Computed values

Formula; Symmetry; System; Functional; Remark; Net spin moment of the cell [μB]; Largest spin moment on one atom [μB]
CuGeF₆; P-1; V_Cu⁰ center, 32-atom simulation cell; SOGGA11; -; 5; 1.074
In₂MnZr₂S₆; C2/m; Pb_In center, 1/6 substitution; MS1; not the ground state; 14; 4.364
K2SiH6; Fm-3m; neutral F interstitial, 36-atom cell; PBEsol; -; 0.926; 0.100
BaMnPtO6; P312; neutral Pt-on-Mn antisite, 54-atom cell; r2SCAN; -; 3; 2.389
SrVSi₂O₇; Cmcm; S_O center (site 4 of 4), 1/28 substitution; r2SCAN; -; 4; 0.782
grossite (calcium dialuminate); -; C_O center (site 1 of 4), 1/28 substitution; PBEsol; -; 2; 0.978
MgFe₂O₄ (magnesium ferrite); P2/m; Ru_Fe center, 1/8 substitution; revPBE0; -; 2; 4.023
V₃O₇ (trivanadium heptoxide); Pmmn; Liᵢ⁰ center, 40-atom simulation cell; r2SCAN+D3(BJ); -; 4.999; 0.693
MnGa2O4; I-4; Pb substituting for Ga (site 2 of 2), 1 in 10; SCAN+rVV10; -; 24; 4.448
K4CdCl6; R-3c; neutral K vacancy (6-fold site), 44-atom cell; PBEsol; doubtful; 0.302; 0.017
Sc3AlO6; C2/m; neutral Sc vacancy (6-fold site), 40-atom cell; PBEsol; -; 2.942; 0.576
Cd₆Se₅Te; Pm; As_Se center (site 3 of 5), 1/10 substitution; r2SCAN+D4; doubtful; 0.334; 0.093
Ag₂AsOF₅; Imm2; N_O center, 1/4 substitution; LDA; -; 1; 0.845
GeCu₂O₄; Fddd; W_Ge center, 1/4 substitution; PBEsol; -; 0.002; 0.456
PtS (platinum(II) sulfide); P4₂/m; Cr_Pt center (site 3 of 3), 1/16 substitution; r2SCAN+rVV10; -; 4; 3.446
Mg₃BN₃ (magnesium boron nitride); P4/mmm; Pb_B center, 1/8 substitution; LDA; doubtful; 0.340; 0.110
InPO₄ (indium phosphate); I4₁/amd; Pb_In center, 1/8 substitution; PBEsol; -; 0.939; 0.252
Ca₃Ga₂O₆; I4/mmm; N_O center (2-fold site), 16.7% N-doped; r2SCAN; -; 1; 0.705
Ti₂Pd₂InSb; Fdd2; V_Ti⁰ center, 24-atom simulation cell; PBEsol; doubtful; 0.198; 0.026
pyrite-type GeN₂; -; Re_Ge center, 1/8 substitution; LDA; doubtful: the moment doesn't fit the electron count, so bands are partly filled on this k-mesh; 1.594; 1.184
SrCaSSe; R3m; neutral Sr vacancy, 28-atom cell; PBEsol; doubtful: the moment doesn't fit the electron count, so bands are partly filled on this k-mesh; 1.224; 0.185
B-type scandium oxide; C2/m; P_O center (site 3 of 5), 1/27 substitution; PBEsol; -; 1; 0.369
anorpiment (arsenic trisulfide); -; Br_S center (site 5 of 6), 1/24 substitution; rVV10; -; 1; 0.253
Al₂AsSb; Pm; Cd_Al center (site 5 of 6), 8.33% Cd-doped; rSCAN; doubtful: the moment doesn't fit the electron count, so bands are partly filled on this k-mesh; 0.555; 0.072
hexagonal gadolinium indate; -; Zn_In center, 1/6 substitution; PBEsol; -; 41; 6.852
Na3NbS2Se2; Fmm2; neutral Se-on-Nb antisite, 32-atom cell; LDA; -; 0.929; 0.281
SrLa₂SnO₆; P2₁/c; In_Sn center, 1/4 substitution; PBEsol; -; 1; 0.120
Ca2SnO4; Pbam; As substituting for O (4-fold site), 1 in 16; AM05; -; 1; 0.638
Ga3RuTb; #221; neutral Tb antisite on the Ru site, 30-atom cell; HSE06; -; 43.14; 6.212
Ga₃Al₅P₇As; R3m; Gaᵢ⁰ center, 48-atom simulation cell; TM; doubtful; 0.023; 0.001
chalcopyrite zinc silicon arsenide; I-42d; Mn_Si center, 1/10 substitution; rev-vdW-DF2; -; 3.002; 3.258
X1-LSO; -; Co_Si center, 1/4 substitution; PBEsol; -; 5; 2.894